First-principles data

Q: What does r²SCAN+rVV10//rev-vdW-DF2 give for the reaction CuI* + Al* → AlI* + Cu* on Al/Cu-terminated θ-CuAl2(101) (remark: this method puts whole depositions too far uphill)?
A: The energy change of the surface reaction, each species adsorbed on its own is 0.23 eV.